formula, space group, theory, bulk elastic modulus [GPa]
cesium rubidium lithium antimonide (CsRbLi4Sb2), No. 25, LDA, 19
intermetallic Hf2CrIn, No. 123, PET-OMat-S (machine-learned potential), 107